Calculated properties

When CrTiNbN3 (P-3m1) (P-3m1-ordered, unlike-pair fraction 33%) is calculated with WC, the magnetic moment is 0.37 μ_B/atom.
We ran PBEsol on AuSn8Sb (C222) and found that its ΔE_f is -0.01 eV atom⁻¹.
When ordered Bi2S1.5Te1.5 (R3m) (-2% [1-100] uniaxial strain) is calculated with PBE+D3(BJ), the reciprocal of the direction-averaged inverse hole effective mass is 0.413 m_e, the strain energy is 2.273 meV atom⁻¹ and the applied uniaxial stress (σ > 0 for tension) is -1.226 GPa.
We ran GLLB-SC on ordered W0.5Mo0.5Se2 (P-6m2) (+2% equibiaxial strain in (0001), other strain components zero) and found that its average electron effective mass is 0.73 m_e.